DFT results

A surface N atom (bonded to 2 H and Si, and to Al of the adsorbate; donating an H bond to N; level with the adsorbate-free surface's top heavy atom) beside intact adsorbed AlMe2Cl on β-Si3N4(0001) with 6.0 NH2 and 6.0 NH per nm² (coverage 0.67 per nm²) was studied in r2SCAN on r2SCAN+rVV10 geometries, where its ground-state q_Bader(N) equals -1.74 e and its QTAIM charge of N in the presence of the core hole, including the hole's charge equals -1.52 e.